First-principles data

PBE run on Zr3Ge3N8 (R3) finished: crystal density = 5.199 g/cm^3, mean nearest-neighbour distance = 1.913 Å, unit cell dimension a = 10.08 Å, c-axis length = 6.576 Å, avg. NN distance at the Zr site (4 neighbors) = 2.058 Å
PBEsol run on LaRu4P12 (Im-3), -0.5% biaxial strain in the (001) plane finished: crystal density = 5.891 g/cm^3, mean nearest-neighbour distance = 2.343 Å, distance from phosphorus to the closest atom in its first coordination shell = 2.280 Å, longest P bond length in the first coordination shell = 2.345 Å, ε_zz (z normal to the (001) plane) = 0.355 %
PBEsol run on La2MoO6 (lanthanum molybdenum oxide) (P-31m) finished: crystal density = 6.015 g/cm^3, mean nearest-neighbour distance = 2.039 Å, unit cell dimension a = 5.754 Å, c-axis length = 4.524 Å, avg. NN distance at the La site (6 neighbors) = 2.403 Å
PBE run on rocksalt zirconium monocarbide finished: crystal density = 6.600 g/cm^3, mean nearest-neighbour distance = 2.351 Å, unit cell dimension a = 4.701 Å, avg. NN distance at the Zr site (6 neighbors) = 2.351 Å; vs lab value: density 6.56 g/cm³ (fcc), a = 4.694 Å
PBEsol run on ordered Sc0.5Al0.5N (Cm) finished: crystal density = 3.432 g/cm^3, mean nearest-neighbour distance = 1.937 Å, unit cell dimension a = 11.59 Å, b-axis length = 3.314 Å, c-axis length = 7.675 Å, β (conventional cell) = 100.0 deg
PBEsol run on rock-salt HfC (Fm-3m), -1% biaxial strain in the (110) plane finished: crystal density = 13.15 g/cm^3, mean nearest-neighbour distance = 2.279 Å, distance from carbon to the closest atom in its first coordination shell = 2.279 Å, longest C bond length in the first coordination shell = 2.297 Å, ε_zz (z normal to the (110) plane) = 0.543 %; vs lab value: unstrained HfC (fcc, Fm-3m): density 12.67 g/cm³
PBEsol run on Au2PbHfO4 (gold lead hafnium oxide) (P-3m1) finished: crystal density = 10.83 g/cm^3, mean nearest-neighbour distance = 2.055 Å, unit cell dimension a = 3.512 Å, c-axis length = 12.11 Å, avg. NN distance at the Au site (2 neighbors) = 1.995 Å
PBE run on anatase-type zirconium oxide finished: crystal density = 4.681 g/cm^3, mean nearest-neighbour distance = 2.083 Å, unit cell dimension a = 4.032 Å, c-axis length = 10.76 Å, avg. NN distance at the Zr site (6 neighbors) = 2.110 Å; vs lab value: ZrO2 (phase not stated): density 6.1 g/cm³ (structural zirconia ceramic)